Simulation summary

| formula | case | functional | remark | result |
|---|---|---|---|---|
| amorphous In-Ga-Zn oxide (In:Ga:Zn = 2:2:1) | In atom (bonded to 5 O; 3.59 Å from the defect) at interstitial H (charge -1; as H on metal; nearest metals In at 1.8 Å, Ga at 1.9 Å, Zn at 3.3 Å, In at 3.4 Å and In at 3.4 Å) | r²SCAN | such values missed their lab check, which had only other elements; a learned potential made the glass; usually not the lowest form at this charge; includes a lasting rearrangement of the glass | ¹¹⁵In quadrupolar coupling constant C_Q -167 MHz; asymmetry parameter of the nuclear quadrupole interaction 0.87 |
| a-In-Ga-O (cation ratio In:Ga = 1:1) | In atom (bonded to 7 O; to 6 O without the defect; 3.91 Å from the defect) at an O vacancy (charge +2; the missing O was bonded to 3 In and 1 Ga; nearest metals Ga at 2.0 Å, In at 2.3 Å, In at 2.5 Å, In at 2.7 Å and In at 3.3 Å) | r²SCAN | such values missed their lab check, which had only other elements; a learned potential made the glass | ¹¹⁵In quadrupolar coupling constant C_Q -187 MHz; asymmetry parameter of the nuclear quadrupole interaction 0.13 |
| amorphous indium gallium zinc oxide with an atomic ratio of In:Ga:Zn = 3:1:1 | In atom (bonded to 4 O; 3.79 Å from the defect) at interstitial H (charge +1; as a hydroxyl; nearest metals In at 2.6 Å, In at 2.6 Å, In at 3.0 Å, Ga at 3.2 Å and In at 3.8 Å) | LAK on r2SCAN geometries | such values missed their lab check, which had only other elements; a learned potential made the glass | ¹¹⁵In quadrupolar coupling constant C_Q 198 MHz |
| amorphous InGaZnO4 (cooled at 270 K/ps) | In atom (bonded to 6 O; 2.87 Å from the defect) at interstitial H (charge -1; as a hydroxyl; nearest metals Zn at 2.5 Å, Ga at 2.8 Å, In at 2.9 Å, Zn at 3.0 Å and Ga at 3.1 Å) | HSE06 on r2SCAN geometries | such values missed their lab check, which had only other elements; a learned potential made the glass; metals trap two of the electrons, and in HSE06 such forms are almost never as stable as charge +1; includes a lasting rearrangement of the glass | ¹¹⁵In quadrupolar coupling constant C_Q 257 MHz |
| amorphous indium gallium zinc oxide with an atomic ratio of In:Ga:Zn = 3:2:1 | In atom (bonded to 6 O; 2.69 Å from the defect) at interstitial H (charge -1; as a hydroxyl; nearest metals Zn at 2.3 Å, Ga at 2.5 Å, In at 2.7 Å, In at 2.7 Å and In at 2.7 Å) | r²SCAN | such values missed their lab check, which had only other elements; a learned potential made the glass; it may ionize in a larger cell; metals trap two of the electrons, and in HSE06 such forms are almost never as stable as charge +1; includes a lasting rearrangement of the glass | ¹¹⁵In quadrupolar coupling constant C_Q 161 MHz; asymmetry parameter of the nuclear quadrupole interaction 0.74 |
| a-In-Ga-O (cation ratio In:Ga = 3:1) | In atom (bonded to 5 O at 2.01 to 2.23 Å), pristine, quenched model 4 | LAK on r2SCAN geometries | such values missed their lab check, which had only other elements; a learned potential made the glass | ¹¹⁵In quadrupolar coupling constant C_Q -286 MHz |
| amorphous indium gallium zinc oxide with an atomic ratio of In:Ga:Zn = 2:1:1 | In atom (bonded to 5 O; 3.51 Å from the defect) at an O vacancy holding one H (charge -1; as H on metal; the missing O was bonded to 4 In; nearest metals In at 1.9 Å, In at 2.4 Å, In at 2.7 Å, In at 2.9 Å and In at 3.5 Å) | HSE06 on r2SCAN geometries | such values missed their lab check, which had only other elements; a learned potential made the glass; it may ionize in a larger cell; metals trap two of the electrons, and in HSE06 such forms are almost never as stable as charge +1 | ¹¹⁵In quadrupolar coupling constant C_Q 219 MHz |
| amorphous In-Zn oxide (In:Zn = 1:2) | In atom (with a share of the trapped electrons; neighbours O at 2.14, 2.16, 2.21 and 2.21 Å; H at 2.37 Å; nearest metal In at 3.00 Å; 2.37 Å from the defect) at an O vacancy holding one H (charge -1; as H on metal; the missing O was bonded to 2 In and 2 Zn; nearest metals Zn at 1.9 Å, Zn at 2.0 Å, In at 2.2 Å, In at 2.4 Å and Zn at 3.3 Å) | LAK on r2SCAN geometries | such values missed their lab check, which had only other elements; a learned potential made the glass; it may ionize in a larger cell; metals trap two of the electrons, and in HSE06 such forms are almost never as stable as charge +1 | ¹¹⁵In quadrupolar coupling constant C_Q 213 MHz; asymmetry parameter of the nuclear quadrupole interaction 0.19 |